Calculated properties

When a Hf atom (in C6H18HfN3; bonded to 3 N, and to 2 O of the surface) of reacted Hf(NMe2)4 (split into C6H18HfN3 (on Hf and O) and C2H7N (with H from the slab, with no bond to the surface)) on monoclinic HfO2(-111) hydroxylated to 2.3 bridged and 2.3 terminal OH groups/nm² (coverage 0.76 per nm²) is calculated with r2SCAN ΔSCF on r2SCAN+rVV10 geometries (remark: not checked against measurements; other products may be lower; less sure for a transition metal in a compound), the core-level Hf 4f7/2 binding-energy shift (relative to Hf bonded to 4 N in gaseous Hf(NMe2)4) is 0.39 eV, the initial-state part of the Hf 4f7/2 shift (relative to Hf bonded to 4 N in gaseous Hf(NMe2)4) is 1.31 eV and the final-state (screening) part of the Hf 4f7/2 shift (relative to Hf bonded to 4 N in gaseous Hf(NMe2)4) is -0.92 eV. When a Hf atom (bonded to 4 Br, and to 2 O of the surface) of intact adsorbed HfBr4 on O-covered Mo(110) (0.50 ML, threefold sites, 2×1) (coverage 0.89 per nm²) is calculated with RPBE ΔSCF on r2SCAN+rVV10 geometries (remark: not checked against measurements; partly dissociated, with a bond stretched by over 18%; less sure for a transition metal in a compound), the core-level Hf 4f7/2 binding-energy shift (relative to Hf bonded to 4 Br in gaseous HfBr4, after adding the adsorbate-free surface's work function) is -2.43 eV. When a Hf atom (in C8H21HfN2O; bonded to O and 2 N, and to 2 O of the surface) of the adsorbed product of the step O-Hf(NEt2)3* + H2O → O-Hf(NEt2)2(OH)* + HNEt2 (earlier: Hf(NEt2)4 binds at O-H and loses NEt2 as HNEt2) on α-cristobalite SiO2(101) with 4.9 single silanols per nm² (coverage 0.61 per nm²) is calculated with HSE06 ΔSCF on r2SCAN+rVV10 geometries (remark: not checked against measurements; the product may have lower forms; less sure for a transition metal in a compound), the core-level Hf 4f7/2 binding-energy shift (relative to Hf bonded to 4 N in gaseous Hf(NEt2)4) is 1.06 eV. We ran PBEsol ΔSCF on r2SCAN+rVV10 geometries on a Hf atom (in C7H13HfN2; bonded to 2 N and 5 C, and to N of the surface) of the adsorbed product of the step N-Hf(C5H5)(NMe2)2* + NH3 → N-Hf(C5H5)(NH2)(NMe2)* + HNMe2 (earlier: HfCp(NMe2)3 binds at N-H and loses NMe2 as HNMe2) on (0001) surface of β-Si3N4 with NH2 and NH coverages of 6.0 and 6.0 nm⁻² (coverage 0.67 per nm²) (remark: not checked against measurements; the product may have lower forms; less sure for a transition metal in a compound) and found that its core-level Hf 4f7/2 binding-energy shift (relative to Hf bonded to 3 N and 5 C in gaseous HfCp(NMe2)3) is -0.92 eV.